First-principles data

HSE06 run on zinc blende silicon carbide, Li interstitial (Li(i)), in the energetically most favorable arrangement on its migration route (remark: not checked against measurements) finished: relaxation volume ΔV_rel of the +1 charge state, Fermi energy at the valence band edge = 4.6 Å3, V_rel (q = +1, E_F = CBM) = 4.2 Å3
DD-r2SCAN run on diamond cubic silicon (Fd-3m), N–O defect pair (N(Si)–O(i)), ground-state configuration in each charge state finished: relaxation volume of the defect with charge 0 = -7.1 Å3, min. slope of formation energy vs. (001) biaxial tensile strain across orientational variants of the defect, charge 0 = 46 meV/%, maximum dE_f/dε over defect orientations for biaxial tensile strain in the (001) plane, charge state 0 = 69 meV/%, strain derivative of the defect formation energy for uniaxial stress along [110] (tensile strain positive), charge state 0, minimum over defect orientations = -95 meV/%, strain derivative of the defect formation energy for uniaxial stress along [110] (tensile strain positive), charge state 0, maximum over defect orientations = 138 meV/%
r2SCAN run on monoclinic hafnium oxide, vacant O site (Vac(O)), ground-state configuration in each charge state (remark: not checked against measurements) finished: relaxation volume of the defect with charge 0 = -1.5 Å3, rate of change of formation energy with (001) in-plane biaxial tensile strain at charge 0 = 3 meV/%, dE_f/dε (uniaxial stress ∥ [100], tensile ε > 0, q = 0) = 3 meV/%